Calculated properties

At the r²SCAN level, Cu$_4$SrZn$_4$ (I4/m) shows a Sr 4d contribution to N(E$_F$) in states per eV per Sr atom of 0.65, a Cu 3d contribution to N(E$_F$) in states per eV per Cu atom of 0.087 and a Zn 3d contribution to N(E$_F$) in states per eV per Zn atom of 0.008.

At the r²SCAN level, Ce2(CN2)NCl (Cmmm) shows an effective mass of electrons of 5.50 m0.

At the r²SCAN level, TlPb2Br5 (I4/mcm) shows a r²SCAN bandgap excluding SOC of 3.31 eV.

According to r²SCAN, La3Rh7P4 (C2/m) has a computed band-gap energy of 0.00 eV.

According to HSE06, AgClS (Cm) has a computed minimum vertical gap between the valence and conduction bands of 1.18 eV and a computed fundamental gap including spin–orbit effects of 0.52 eV.

According to r²SCAN+rVV10, C13H21NO2S2 (P21) has an electron m* (∥ a) of 3.6 m0 and a conduction-band effective mass along b of 14 m0.

According to r²SCAN, GaLa$_2$ (Immm) has a mean La Bader volume of 29.1 Å³ and a mean Ga Bader volume of 31.1 Å³.

According to r²SCAN, KCoOsP2 (I-4m2) has a reflectivity at 450 nm of 43 %, a reflectivity at 550 nm of 45 %, a reflectivity at 633 nm of 41 % and a reflectivity at 650 nm of 42 %.

At the r²SCAN+rVV10 level, CsOPS$_2$ (Immm) shows an energy separation ΔE to the next valence band of 0.04 eV.

At the r²SCAN level, CaMg$_2$Sn$_2$Sr (P$\bar{3}$m1) shows a Sr 4d contribution to N(E$_F$) in states per eV per Sr atom of 0.22, a Ca 3d contribution to N(E$_F$) in states per eV per Ca atom of 0.12, a Sn 5s contribution to N(E$_F$) in states per eV per Sn atom of 0.007 and a Sn 5p contribution to N(E$_F$) in states per eV per Sn atom of 0.11.

According to r²SCAN+U, Na5PuO5 (C2/m) has an energy above the ground-state hull of 0.0 meV/atom and a density of 4.72 g/cm^3.

At the r²SCAN level, Cs3RbV2O7 (C2/m) shows an electric field gradient V$_{zz}$ at Rb of 6.21 ×10²¹ V/m², a η of the EFG at Rb of 0.35, a modulus of the rubidium nuclear quadrupole coupling e²Qq/h of 20.0 MHz, a max. NQR freq. (Rb) of 10.2 MHz, an electric field gradient V$_{zz}$ at V of 3.66 ×10²¹ V/m² and a η of the EFG at V of 0.31.

According to r²SCAN, In$_4$Pd$_2$Y$_3$ (P$\bar{6}$) has an interband part of Im ε(ω) at a photon energy of 0.5 eV of 26, an interband part of Im ε(ω) at a photon energy of 0.75 eV of 26, an interband part of Im ε(ω) at a photon energy of 1 eV of 28, an interband part of Im ε(ω) at a photon energy of 1.25 eV of 30, an interband part of Im ε(ω) at a photon energy of 1.5 eV of 29 and an interband part of Im ε(ω) at a photon energy of 2 eV of 20.

At the r²SCAN+rVV10 level, boron sulfide (B$_2$S$_3$) (R$\bar{3}$c) shows a m$_e$* (DOS) of 0.56 m0, an effective conduction band density of states (300 K) of 1.1e+19 cm⁻³, a CB1–CB2 separation of 0.69 eV, a hole effective mass of 0.81 m0, a density of states effective mass of holes of 2.4 m0 and a N$_v$ at room temperature of 9.5e+19 cm⁻³.

At the r²SCAN level, Cu$_2$MnSSe$_3$Sn (Cm) shows a magnetic moment per atom of 0.00 μB per atom.

At the r²SCAN level, Al$_6$Ga$_3$Zn$_2$ (R$\bar{3}$m) shows a 400–700 nm absorption cross section per volume of a sphere in water in the small-particle limit of 2.5 μm²/μm³ and a 700–1350 nm absorption cross section per volume of a sphere in water in the small-particle limit of 0.69 μm²/μm³.

At the r²SCAN level, Rh$_2$Sc$_2$Zn (C2/c) shows an average Bader charge of Sc of 1.57 e, an average Bader charge of Rh of -1.49 e and an average Bader charge of Zn of -0.16 e.

At the r²SCAN level, As$_2$K$_2$O$_8$Zr (P$\bar{3}$) shows a computed band-gap energy of 5.06 eV.

According to r²SCAN, CoPdPt (Cmcm) has a density of states at the Fermi level with spin-orbit coupling of 0.70 per eV per atom.

According to r²SCAN+rVV10, PdSb$_2$Sr$_2$ (C2/m) (remark: metallic, and in good metals electrons carry most of the heat) has a K/μ of 1.98, a longitudinal sound velocity of 3.71 km s⁻¹, a S-wave velocity V$_S$ of 2.04 km s⁻¹, an average sound velocity of 2.27 km s⁻¹, a T$_D$ of 219 K and a κ$_{ph}$,min of 0.46 W/m·K.

At the r²SCAN+rVV10 level, Cs$_2$Ni$_3$Te$_4$ (Fmmm) shows a computed band-gap energy of 0.55 eV.

According to r²SCAN, ZrTaCo (Fddd) has a spectral width of the indefinite-permittivity range of 0.00 eV and a ⟨ε$_2$^inter⟩ (800–2500 nm) of 66.

At the r²SCAN level, Pt$_2$RhSb (Cmmm) shows a product of resistivity and electron mean free path along the least favourable axis of 31.2 ×10⁻¹⁶ Ω m².

At the r²SCAN level, Ga$_6$InY$_{12}$ (Im$\bar{3}$) shows an interband part of Im ε(ω) at a photon energy of 3 eV of 8.0 and an interband part of Im ε(ω) at a photon energy of 5 eV of 6.7.